Simulation summary

DFT (PBEsol) predicts that the (010) surface of monoclinic Al1 As2 Ga3 P2 [Cm] (5.9 Å thick) has an ionization energy of 5.29 eV.
revPBE predicts that the (010) surface of α-tin(II) sulfide (4.0 Å thick) has an ionization energy of 5.01 eV. Experimentally, SnS (Pnma) has an ionisation energy of 4.71 eV (single crystal, 300 K, XPS).
PBE0@PBE gives the (100) surface of tetragonal Ba1 Br1 Cl1 [P4/nmm] (9.9 Å thick) an ionization energy of 8.02 eV.
PW91 predicts that a sheet of GaTe has an ionization energy of 5.26 eV.
WC gives the (11-20) surface of trigonal Ba2 Ca1 F6 [P-3m1] (6.3 Å thick) an ionization energy of 5.89 eV.
DFT (PBEsol) gives the (010) surface of monoclinic lanthanum yttrium oxide [C2/m] (5.7 Å thick) an ionization energy of 3.86 eV.
PBE+D3(BJ) gives the (110) surface of SrCaSbI [P4/mmm] (16.5 Å film) an ionization energy of 3.41 eV.
r2SCAN meta-GGA predicts that the (010) surface of NaCdSb [Pnma] (7.1 Å film) has an ionization energy of 4.28 eV.
r2SCAN+D3(BJ)-ATM predicts that the (11-20) surface of A-type Y2O3 [P-3m1] (7.3 Å film) has an ionization energy of 4.52 eV.
optB88-vdW gives a two-dimensional (2D) nanosheet of monoclinic S7 Se3 Sn5 [Cm] (N = 2 layers) (remark: doubtful) an ionization energy of 6.63 eV.
DFT (PBE) predicts that a two-dimensional (2D) nanosheet of Bi1 Sb1 Te3 (remark: doubtful) has an ionization energy of 5.20 eV.
DFT-LDA predicts that the (001) surface of Ge4Si [C2/m] (16.5 Å film, hydrogen-capped) has an ionization energy of 4.64 eV.
HSE06 hybrid DFT predicts that the (11-20) surface of trigonal Al1 As3 Ga1 In1 [P3m1] (8.3 Å thick) has an ionization energy of 5.52 eV.
HSE06@PBE predicts that the (001) surface of rock salt silver(I) chloride (13.6 Å thick) has an ionization energy of 6.59 eV. Experimentally, AgCl (Fm-3m) has an ionisation energy of 6 eV (photoemission threshold).
DFT (PBEsol) predicts that the (001) surface of α-cristobalite silicon dioxide (5.3 Å thick) has an ionization energy of 7.61 eV. In the lab, SiO2 (amorphous) shows an ionisation energy of 9.4 eV.
DFT (PBEsol) gives the (0001) surface of lonsdaleite (carbon) [P63/mmc] (14.6 Å thick hydrogen-passivated film) an ionization energy of 3.12 eV.
PBEsol+D3(BJ) predicts that the (10-10) surface of wurtzite gallium(III) nitride [P63mc] (11.0 Å thick) has an ionization energy of 5.77 eV. In the lab, GaN (P63mc) shows an ionisation energy of 7.5 eV (p-type; sum of electron affinity and band gap).
rVV10 predicts that the (010) surface of HfTiO4 [P21212] (10.1 Å film) has an ionization energy of 6.87 eV.
HSE06@PBE predicts that a two-dimensional (2D) nanosheet of P1 S3 Sn1 has an ionization energy of 6.24 eV.
PBEsol+D3(BJ) gives the (11-20) surface of rhombohedral Mg2 S1 Se1 [R3m] (6.2 Å thick) an ionization energy of 5.84 eV.
DFT (PBE) predicts that the (100) surface of t-zirconium dioxide (5.4 Å thick) has an ionization energy of 4.70 eV.
DFT (PBEsol) gives the (010) surface of monoclinic Al3 As3 Ga2 P2 [Cm] (4.0 Å thick) an ionization energy of 5.63 eV.
HSE06@PBE gives the (10-10) surface of wurtzite aluminum antimonide (11.3 Å thick) an ionization energy of 5.15 eV. In the lab, AlSb (F-43m) shows an ionisation energy of 5.2 eV.
DFT (PBE) predicts that the (110) surface of LaH3 [Fm-3m] (11.7 Å film) has an ionization energy of 2.44 eV.